DFT results

Crystal  Symmetry  Case  Method  Remark  Result
cubic V6CdGe  Pm-3  -  GGA-PBEsol  doubtful  density of states within about 0.4 eV of the Fermi energy 1.410 states/eV per atom
orthorhombic Mo3ReS8  Pmm2  substitutional In on the Mo site (In_{Mo}) (site 3 of 3), 1 in every 6 substituted  LDA  -  density of states within about 0.4 eV of the Fermi energy 0.475 states/eV per atom
Nb2W2Se5Te3  P3m1  neutral Te-on-Nb antisite (next to 3 Se and 3 Te), 36-atom cell  TPSS  -  density of states within about 0.4 eV of the Fermi energy 0.357 states/eV per atom
Ni6MoSi6  P6/mmm  -  GGA-PBE  doubtful  density of states within about 0.4 eV of the Fermi energy 0.431 states/eV per atom
B20 NiSi  -  substitutional Al on the Ni site (Al_{Ni}), 6.25% Al substitution  r²SCAN  -  density of states within about 0.4 eV of the Fermi energy 0.386 states/eV per atom
MgSnAs2  R3m  -  r²SCAN  doubtful: the average over energy may be far from the value at the Fermi level itself, and can even change the other way  density of states within about 0.4 eV of the Fermi energy 0.081 states/eV per atom
ZrCuSiAs  P4/nmm  Ni substituting for Si, 25% Ni  LDA  -  density of states within about 0.4 eV of the Fermi energy 0.351 states/eV per atom
tetragonal Sr2AsH  P4/mmm  neutral vacant As site (Va_{As}), 32-atom supercell  GGA-PBEsol  -  density of states within about 0.4 eV of the Fermi energy 0.149 states/eV per atom
trigonal HfTe2  P-3m1  substitutional Bi on the Hf site (Bi_{Hf}), 1 in every 9 substituted  vdW-DF2  -  density of states within about 0.4 eV of the Fermi energy 0.257 states/eV per atom
orthorhombic HfVO4  Cmmm  -  GGA-PBE  -  density of states within about 0.4 eV of the Fermi energy 0.413 states/eV per atom; spin polarization near the Fermi level 98.13 %; highest spin magnetic moment among all atomic sites 1.028 μ_B
monoclinic TiHfCN  Pm  -  GGA-PBEsol  -  density of states within about 0.4 eV of the Fermi energy 0.294 states/eV per atom
monoclinic Fe2Ni2AuCu  Pm  substitutional Zn on the Au site (Zn_{Au}), 25% Zn substitution  GGA-PBE  -  density of states within about 0.4 eV of the Fermi energy 0.862 states/eV per atom; spin polarization near the Fermi level -54.72 %; total spin moment m_s of the cell 25.89 μ_B; highest spin magnetic moment among all atomic sites 2.656 μ_B